Q: What does DFT (r2SCAN) give for Cl segregated at the Σ3 (111)[1-10] symmetric tilt grain boundary in fcc Cu (solute coverage of one atom per 0.66 nm²) (remark: not checked against measurements)?
A: The ΔE_seg,FS from substitutional bulk Cu, minimum-energy site on either fracture surface, negative if bound is -3.81 eV.

Q: What does DFT (r2SCAN) give for cobalt at the coincidence-site-lattice interface between copper (111) and tantalum-terminated rock-salt TaN(111) (1 solute per 0.72 nm², 13:9 surface unit cell match, twist angle 13.9°, TaN strain -2.3% and -2.3%) (remark: not checked against measurements; an idealized interface, with no sites tried inside the TaN; the partner has distorted; the conductor would break within itself first)?
A: The solute segregation energy to the free TaN fracture surface relative to a substitutional site in bulk Cu (negative if bound) is -0.43 eV.

Task: estimate the DFT (r2SCAN) result for Co at the coincidence interface of Cu(111) with Ti-terminated TiN(111) (one solute atom per 0.66 nm², matched at 4:3 surface cells, rotated by 30°, TiN strained by -2.4% and -2.4%) (remark: not checked against measurements; an idealized interface, with no sites tried inside the TiN; the conductor would break within itself first).
Answer: E_seg,FS (solute, bulk Cu substitutional site to Cu fracture surface, negative if bound) 0.01 eV